Simulation summary

[r²SCAN ΔSCF on r²SCAN+rVV10 geometries] Ir(111)-(2×2)-O (θ = 1/4, fcc sites), Cr atom (in C4CrO4; bonded to 4 C, and to 3 Ir of the surface) of reacted Cr(CO)6 (split into C4CrO4 (on Ir), CO2 (with O from the slab, with no bond to the surface) and CO (on Ir)), adsorbed at an areal density of 0.98/nm² (remark: its lab check passed, but had no case like this; its calibration, in a metal, may not carry over; other products may be lower; less sure for a transition metal in a compound): BE(Cr 2p3/2) relative to the Fermi edge with single-line experimental calibration = 574.06 eV